Ni2Cu8Al (I4/mmm, No. 139); r²SCAN; magnetization M 0.00 μ_B/atom
C-type Lu2O3; r²SCAN; magnetization M 0.00 μ_B/atom